DFT results

* In6RhGe2 (P-62m): r²SCAN imaginary dielectric function ε2 (interband only) at 3 eV 15, imaginary dielectric function ε2 (interband only) at 5 eV 4.3
* Mg6IrAu5 (Cmmm): r²SCAN unscreened Drude ħω_p 6.78 eV, minimum unscreened ħω_p over polarizations 6.31 eV, energy of the lowest plasmon mode 14.80 eV, Q_LSP (−ε′/ε″) at 633 nm 1.2, solar energy absorption of an opaque layer 21 %, luminous transmittance of a 10 nm thick film 24 %
* IrCa4 (I4_1/amd): r²SCAN imaginary dielectric function ε2 (interband only) at 3 eV 5.6, imaginary dielectric function ε2 (interband only) at 5 eV 3.8
* RbLiBeF4 (P63): r²SCAN effective hole mass along the crystallographic c axis 5.0 mₑ